GGA-PBEsol gives BeRbSb (P-6m2) a C13 of 6.90 GPa, a C33 of 51.25 GPa, a C44 of 14.30 GPa, a Poisson's ratio νH in the Hill approximation of 0.210, a polycrystalline P-wave velocity of 3.921 km s⁻¹ and a transverse elastic wave velocity in the polycrystal of 2.375 km s⁻¹.
r²SCAN predicts that Mg2CdZnTe2Se2 (Pmm2) has an E_f of -0.94 eV per atom.